DFT results

At the r2SCAN+rVV10//rev-vdW-DF2 level, the bond scission of adsorbed CHCCHCCHO that gives CHCCHCCH* and O* on rhodium (100) (remark: the same calculation in rev-vdW-DF2 missed its lab check) shows a reaction barrier measured from the adsorbed reactant of 1.23 eV. According to HSE06 on r2SCAN geometries, a Ga atom (bonded to 4 O; 3.47 Å from the defect) at interstitial H (charge +1; as a hydroxyl; nearest metals Ga at 2.4 Å, Zn at 2.5 Å, Ga at 2.6 Å, Ga at 3.0 Å and Ga at 3.1 Å) in amorphous ternary oxide containing gallium and zinc in a mole ratio of 2 to 1 (remark: such values missed their lab check; a learned potential made the glass) has a C_Q(⁷¹Ga) of -16.5 MHz. According to r²SCAN, zinc- and zirconium-codoped wurtzite Al0.75Sc0.25N, with 4.17% and 4.17% of cation sites occupied, respectively (zero external stress, single Al32Sc12Zr2Zn2N48 SQS cell, concerted ferroelectric switching via layered hexagonal geometry) (remark: the same calculation in r2SCAN+rVV10 missed its lab check; real films switch at far lower fields) has an ideal coercive field from the steepest point of the switching energy profile, forward of 15.2 MV/cm and an intrinsic coercive field from the maximum slope of the switching path, backward of 14.6 MV/cm. According to ωB97M-V//ωB97X-D3(BJ), the gas-phase ligand exchange between Ti(N(CH3)2)4 and BCl3 giving Ti(N(CH3)2)3Cl and BCl2N(CH3)2 has an Eckart tunneling correction factor for the highest transition state at 100 °C of 1, an Eckart tunneling correction factor for the highest transition state at 200 °C of 1, an Eckart tunneling correction factor for the highest transition state at 300 °C of 1 and an Eckart tunneling correction factor for the highest transition state at 400 °C of 1. At the r2SCAN+rVV10//rev-vdW-DF2 level, the reaction Ni(CO)4* → Ni(CO)3* + CO* on Al/Ni-terminated NiAl(110) precovered with 4.3 C2H5 per nm² (in-plane cell area 0.94 nm²) (remark: the same calculation in rev-vdW-DF2 missed its lab check on clean surfaces' barriers; the layer rearranges into a higher form than its reference, and a lower one may exist) shows a reaction barrier measured from the adsorbed reactant of 0.09 eV. At the HSE level, the complex formed by Pt at a substitutional site and Te at a substitutional site (Pt(Si)–Te(Si)) in diamond cubic Si (lowest formation energy configuration for each q) (remark: the spin is unsure) shows a lowest eigenvalue of the elastic dipole tensor in charge state 0 (positive for lattice expansion) of -3.6 eV, an intermediate eigenvalue of the elastic dipole tensor in charge state 0 (positive for lattice expansion) of 11.6 eV and a P1 in the 0 charge state (elastic dipole principal values ordered P1 ≥ P2 ≥ P3, positive for dilatation of the crystal) of 11.8 eV. At the r2SCAN on HSE06 geometries level, the complex formed by a Sn atom occupying a Hf lattice site and a Ta atom occupying a Hf lattice site (Sn(Hf)–Ta(Hf)) in monoclinic HfO2 (charge 0, spin 1/2, about C1 symmetry, nucleus: O with 3 Hf at 2.10 to 2.21 Å and 1 Sn at 2.36 Å, 2.36 Å from the atom with the most spin) (remark: this charge is never the stable one) shows a ¹⁷O quadrupole coupling constant of -1.50 MHz and a net spin within the atom's Voronoi cell of 0.058 electrons. According to r²SCAN, S on N's site with added H near the interface of Si3N4 on the polar faces of GaN (3.9 Å into the GaN from interface 1, the Ga face, (0001), of GaN against Si3N4) (remark: one site in one model; not checked against measurements) has a binding energy of H relative to an interstitial H 4.9 Å into the GaN, EF at the VBM of GaN (positive = bound) of -0.72 eV, an Eb (positive = bound) vs. H_i at 4.9 Å depth in GaN, EF = (EV + EC)/2 of GaN of -0.72 eV and a H trapping energy relative to the H interstitial 4.9 Å into GaN (positive = bound), EF = EC of GaN of -0.04 eV. According to HSE06-D3(BJ)//r2SCAN+rVV10 with a ωB97M-V cluster correction, the reaction O-H* + SiH3(NsBu2) → O-SiH3* + HNsBu2 (first ligand exchange; NsBu2 = di-sec-butylamido) on amorphous SiO2 with 4.1 × 10¹⁴ OH groups/cm² (in-plane supercell area of 1.45 nm²) (remark: r2SCAN+rVV10 missed its lab check on barriers; one patch of a glass that a learned potential made) has an Ea from an intermediate of 0.13 eV, a transition state energy ETS referenced to the non-interacting reactants of -0.98 eV, an activation barrier for the reverse reaction, starting from the adsorbed products of 0.53 eV and a largest energy rise from any state to any later state along the reaction coordinate, including product desorption of 0.79 eV. At the optB86b-vdW on r2SCAN geometries level, vacancy-mediated migration of Y in CNTi2 (I4_1/amd) (atomically ordered alloy, impurity substituting for titanium and paired with a vacant titanium site) (remark: not checked against measurements; activation energies built on it missed their lab check) shows a 3D migration barrier of 4.35 eV and a highest saddle-point energy for solute jumps, relative to the most stable solute–vacancy pair of 4.12 eV. At the rev-vdW-DF2 level, the S_Si defect 1.6 Å beneath the Ni/Si-terminated (010) surface of NiSi (axes chosen so that b < a < c) (remark: this method missed its lab check on pure metals; metastable, as the impurity lies lower away from the site) shows a ΔE for host + H2S(g) → host with S replacing one Si + H2(g) + Si(s) of 0.63 eV and an E_seg (vs. equivalent site 5.0 Å deep, negative when this site is preferred) of -0.18 eV. At the r2SCAN on r2SCAN+rVV10 geometries level, a surface O atom (bonded to H and 3 Mg, and to Zn of the adsorbate; donating an H bond to O; 0.2 Å above the adsorbate-free surface's top heavy atom) beside intact adsorbed ZnEt2 on OH-terminated MgO(111) with a bridging OH density of 13.1 nm⁻² (at a coverage of 1.09/nm²) shows a ground-state q_Bader(O) of -1.44 e and a net Bader charge of the core-ionized oxygen atom, core-hole charge included of -0.90 e. At the r2SCAN with HSE06 band edges level, a Pt atom occupying a Ga lattice site (Pt(Ga)) in cubic GaP (remark: a charge may not be stable) shows a q_min (lowest stable charge state) of -3 e. At the HSE level, the complex formed by a Fe atom occupying a Ga lattice site and a vacancy on the N sublattice (Fe(Ga)–V(N)) in hexagonal GaN (lowest formation energy configuration for each q) (remark: not checked against measurements) shows a ΔEf (q = +1, EF = E_VBM) at a hydrostatic volume change ΔV/V0 = -1.5% of -17 meV, a ΔEf (q = +1, EF = E_VBM) at a hydrostatic volume change ΔV/V0 = +1.5% of 1 meV, an E_form(ε_biax = -2%) − E_form(ε_biax = 0), (001) plane, q = +1, EF = EV of -4 meV, an E_form(ε_biax = +2%) − E_form(ε_biax = 0), (001) plane, q = +1, EF = EV of 23 meV, a formation energy at -1% strain under [100] uniaxial stress relative to the unstrained crystal, charge state +1, energetically most favourable orientation, Fermi level at the valence band maximum of 36 meV and a formation energy at +1% strain under [100] uniaxial stress relative to the unstrained crystal, charge state +1, energetically most favourable orientation, Fermi level at the valence band maximum of 20 meV. According to ωB97M-V//ωB97X-D3(BJ), the gas-phase protolysis NbBr5 + (CH3)3CNH2 → Nb((CH3)3CNH)Br4 + HBr (remark: this method missed its lab check on activation energies) has an enthalpy barrier at 298 K with respect to the free reactants on the singlet potential energy surface of 32.7 kJ/mol. According to harmonic transition-state theory on optB88-vdW//rev-vdW-DF2, the reaction Ru(EtCp)2* → Ru(cyclo[C(CHCH3)CHCHCHCH])(EtCp)* + H* on Ru(10-11) (remark: the same calculation in rev-vdW-DF2 missed its lab check on barriers; an adsorbate's ring lies on the surface, and has nearly left its metal) has a base-10 logarithm of the per-site reverse rate constant in s⁻¹ at 300 °C and unit coverages of -15.0. At the r2SCAN+rVV10 level, interstitial H near the interface of amorphous Al2O3 on SnO(001) (0.0 Å into SnO from interface 1, charge +1 configuration bonded to 1 O, charge -1 configuration bonded to 1 Sn) (remark: one site in one model; one charge is only metastable; includes a wider rearrangement of the stack; the H stays a proton, with its electrons on the stack's own atoms; the same calculation in HSE06 missed its lab check) shows an Et − Ev (0/-1), SnO of 0.00 eV. At the r²SCAN level, F on O's site in amorphous In-Ga oxide (In:Ga = 1:5) (remark: a learned potential made the glass; not checked against measurements) shows a standard deviation over sites of the Fermi level, counted upwards from the conduction band minimum, at which the ion takes two electrons and parts into a neutral O vacancy and a distant ion (charge +1) of 0.23 eV. According to (RPA+rSE)@PBEsol//r2SCAN+rVV10, the reaction H2S(g) → S(surface) + H2(g) on initially bare 4H-SiC(11-20), after adsorbing 7.5 S per nm² (1.07 nm² cell) (remark: r2SCAN+rVV10 missed its lab check on metals) has an integral reaction energy at this coverage, averaged from zero coverage of -1.44 eV. At the PBEsol on rescaled r2SCAN geometries level, a suspended (0001)-oriented film, 2.94 nm in thickness, of NTa2 (P-3m1) (18 atomic layers thick, terminated on each side by Ta 1.26 Å above the next N plane before relaxation, current in the [11-20] direction at 300 K) (remark: not checked against measurements) shows a ballistic electrical conductance per unit transverse length of 21.5 G₀/nm, a ballistic electrical conductance divided by cross-section area of 0.569 ×10¹⁵ S/m², a (G_bal/A)/(G_bal/A)_bulk of 0.822 and a conductivity normalised by its bulk value at the same constant τ of 0.615. According to GGA-PBEsol, S diffusion along the coincidence interface of Mo(001) with TiN(001) (matched at 8:9 surface cells, rotated by 45°, TiN strained by -0.7% and -0.7%) (remark: the same calculation in r2SCAN missed its lab check; an idealized interface) has an activation energy for diffusion along [010] (including any defect formation energy) of 1.85 eV, an activation energy for diffusion along [-100] (including any defect formation energy) of 1.85 eV, an activation energy in the easiest direction minus the bulk value of -1.26 eV and an effective boundary activation energy with segregation, Qgb + E_seg, minus the bulk activation energy (lowest-Q direction) of -3.65 eV. At the RPBE//r2SCAN+rVV10 level, the reaction N-H* + Zr(NMe2)4 → N-Zr(NMe2)3* + HNMe2 (first ligand exchange) on TiN(111) with a full monolayer of NH in the next-layer N positions (A = 0.93 nm² per surface cell) (remark: r2SCAN+rVV10 missed its lab check on barriers; a higher saddle may lie on the way; crowded by its periodic images) shows a surface reaction barrier from the adsorbed reactant, E_act of 1.94 eV, a relative energy of the transition state (zero = separated reactants) of 2.74 eV, an Ea,rev (from adsorbed products) of 0.54 eV and an overall barrier height, largest energy difference between any state and a later, higher one, counting desorption of 2.74 eV. At the LAK on r2SCAN geometries level, an O atom (of a hydroxyl; neighbours Ga at 1.85 Å (which has 4 O), Ga at 1.87 Å (5 O); H at 1.062 Å; 1.06 Å from the defect) at interstitial H (charge -1; as a hydroxyl; nearest metals Ga at 2.3 Å, Ga at 2.5 Å, Ga at 2.5 Å, Ga at 2.9 Å and In at 3.3 Å) in a-In–Ga–Zn–O with cation ratio In:Ga:Zn = 1:4:1 (remark: such values missed their lab check; a learned potential made the glass; metals trap two of the electrons, and in HSE06 such forms are almost never as stable as charge +1; includes a lasting rearrangement of the glass) shows a C_Q (e²qQ/h) of ¹⁷O of 5.03 MHz and an EFG asymmetry parameter η of 0.23. At the r²SCAN level, the recoil ejection of AlBr2 from the surface of surface obtained by adding 4.8 Br atoms per nm² to bare Al(111) (Al at z_top − 0.98 Å (z_top = highest atom), AlBr2 kicked as one unit along the outward normal, bonded to the surface via 1 Al-Al and 1 Al-Br, A = 0.83 nm², T = 0 K) (remark: this method missed its lab check on differences between elements' cohesive energies) shows a frozen-geometry removal energy E_rem of neutral AlBr2 of 2.51 eV. According to r²SCAN, an O atom (bonded to 3 Ga; 3.06 Å from the defect) at an O vacancy (charge 0; the missing O was bonded to 2 In and 2 Ga; nearest metals Ga at 1.6 Å, In at 2.0 Å, In at 2.2 Å, Ga at 2.2 Å and Zn at 3.5 Å) in a-In–Ga–Zn–O with cation ratio In:Ga:Zn = 2:3:1 (remark: such values missed their lab check; a learned potential made the glass) has a C_Q (e²qQ/h) of ¹⁷O of 6.20 MHz and an EFG asymmetry parameter η of 0.08. At the PBEsol + Kubo-Greenwood level, randomly placed Sn atoms on Si sites in CoSi2 (Fm-3m) (12.1 per 100 lattice sites, or 18% of the Si sites, atoms at rest, averaged over directions) (remark: over 15% unsure, as the sampled cells differ) shows a residual resistivity ρ0 of 24.9 μΩ cm and a specific residual resistivity of the defects ρ0/c of 2.1 μΩ cm per % of sites. At the optB86b-vdW on r2SCAN geometries level, vacancy-mediated migration of Re in Ni3Si (Pm-3m) (occupying the Ni lattice site, associated with a missing Ni atom) (remark: not checked against measurements) shows a solute–vacancy binding energy (positive = attractive) of 0.18 eV. At the r2SCAN with HSE06 band edges level, a Ru interstitial defect (Ru(i)) in Al7BN8 (Cm) (ordered alloy, under the most favorable growth conditions for the defect, Δμ_Ru = 0 eV relative to the elemental phase) (remark: a lower state may be missing; not checked against measurements) shows an E_f(q = +2, EF = E_VBM) of 0.48 eV, an E_f(q = +1, EF = E_VBM) of 2.65 eV, an E_f(q = 0, EF = E_VBM) of 4.79 eV, an E_f(q = -1, EF = E_VBM) of 8.32 eV, an E_f(q = -2, EF = E_VBM) of 12.96 eV and a defect formation energy E^f for a mid-gap Fermi level of 4.79 eV. At the r2SCAN with half a core hole level, an O atom (of a hydroxyl; neighbours Ga at 1.89 Å (which has 4 O), Ga at 1.90 Å (4 O); H at 0.991 Å; 0.99 Å from the defect) at interstitial H (charge +1; as a hydroxyl; nearest metals Ga at 2.4 Å, Ga at 2.5 Å, Ga at 2.7 Å, Ga at 3.1 Å and Ga at 3.4 Å) in amorphous ternary oxide containing gallium and zinc in a mole ratio of 5 to 1 (broadening = 1 eV, energy calibrated to expt. ZnO peak) (remark: such values missed their lab check; a learned potential made the glass; includes a lasting rearrangement of the glass) shows an oxygen K-edge XAS onset (0.25 Mb cross-section threshold) of 534.56 eV, an intensity-weighted mean energy of the O K-edge absorption (528–548 eV) of 540.59 eV, a location of the 1st of 3 maxima in the O K-edge absorption cross-section of 536.4 eV, an energy of the 2nd of 3 maxima in the oxygen K-edge X-ray absorption spectrum of 539.7 eV and an energy position of peak 3 of 3 in the O K-edge absorption spectrum of 543.7 eV. At the HSE06 + transition-state theory with a kT/h prefactor level, a near-interface C dangling bond with three Si neighbours in SiO2 on the polar 4H-SiC surfaces (0.8 Å into the 4H-SiC from interface 2, the C face, (000-1), of 4H-SiC against SiO2, total charge 0, reaction: C-H → bare C + H in a nearby bond) (remark: one path at one site in one model; this method missed its lab check) shows an order of magnitude, log10(k/s⁻¹), of the forward rate with zero-point vibrational energy correction at 125 °C of -33.0 and an order of magnitude, log10(k/s⁻¹), of the forward rate with zero-point vibrational energy correction at 400 °C of -14.0. At the HSE06 on r2SCAN geometries level, an O atom (bonded to 3 In and 1 Zn; to 4 In without the defect; 2.41 Å from the defect) at an O vacancy (charge +2; the missing O was bonded to 3 In and 1 Zn; nearest metals Zn at 2.2 Å, In at 2.4 Å, In at 2.5 Å, In at 2.6 Å and In at 3.0 Å) in a-In–Ga–Zn–O with cation ratio In:Ga:Zn = 5:1:3 (remark: such values missed their lab check; a learned potential made the glass) shows a C_Q (e²qQ/h) of ¹⁷O of -1.95 MHz. According to rev-vdW-DF2, Ir(Me-amd)(CO)2 adsorbed on Ir(111) precovered with 5.6 NH per nm² (1.61 nm² cell, Me-amd: N,N'-dimethylacetamidinate) (remark: this method missed its lab check on clean surfaces; the layer has a lower arrangement that the search missed; the search may have missed a lower arrangement of the layer) has an adsorption energy ΔE_ads (exothermic negative) of -2.43 eV.